Within DFT (LDA), In₂Se [P6₃/mmc, no. 194] is found to have a DOS within ~0.2 eV of E_F of 0.283 states/eV per atom.
Within MS1, Ir4Zn3Si [I4/mmm] is found to have a DOS within ~0.2 eV of E_F of 0.241 states/eV per atom.
Mo3PtB4 [Pmmm] (+1.5% uniaxial strain along [100]) was studied in DFT-HSE06, where its DOS within ~0.2 eV of E_F equals 0.322 states/eV per atom.
Within DFT (LDA), NiSbSn [R-3m] is found to have a DOS within ~0.2 eV of E_F of 0.493 states/eV per atom.
Within DFT-r2SCAN, B₅NAs₂Sb₂ [R3m, no. 160] is found to have a DOS within ~0.2 eV of E_F of 0.053 states/eV per atom.
Ag₂S₃ [R-3m, no. 166] (external pressure of 2.5 GPa) was studied in r2SCAN+D3(BJ), where its DOS within ~0.2 eV of E_F equals 0.419 states/eV per atom.
Within DFT-PBEsol, CoPt₅ [P4/mmm, no. 123] (at the lattice parameters of CoAu₅) is found to have a DOS within ~0.2 eV of E_F of 1.635 states/eV per atom, a spin polarisation of the electronic states near the Fermi level of -18.79 %, a largest atomic spin magnetic moment of 2.086 Bohr magnetons and an orbital contribution to the magnetic moment of the most magnetic element of 0.071 Bohr magnetons.
VRe8 [I4/mmm] was studied in mBEEF, where its DOS within ~0.2 eV of E_F equals 0.935 states/eV per atom.